Compound & System & Method & Remark & Result \\
\hline
otherwise H-terminated Si(110) & band of the symmetric Si-Cl stretch of Cl bonded to Si (mixed with the Si-Si stretch of SiH bonded to two Cl and Si; one mode per cell) at the reacting site after the step SiH2Cl2(g) → SiHCl2* + H* (at two bonded surface atoms (bare Si and bare Si)), supercell cross-section 1.3 nm² & rev-vdW-DF2 & the product may have lower forms & average interatomic distance in the bonds that stretch 2.076 Å \\
hydroxylated α-cristobalite SiO$_{2}$(101) (single silanols, 4.9 OH/nm²) & band of the antisymmetric N-C stretch of CH3 bonded to N (mixed with the rock of CH3 bonded to N; the higher in wavenumber of 2 such; one mode per cell) at the reacting site after the step O-H* + HfCp(NMe2)3 → O-Hf(C5H5)(NMe2)2* + HNMe2, supercell cross-section 1.6 nm² & r2SCAN+rVV10 & the product may have lower forms & average interatomic distance in the bonds that stretch 1.450 Å; bond-projected interatomic force constant in Cartesian coordinates 20.2 eV/Å²; participation of the named motion in the band 50 % \\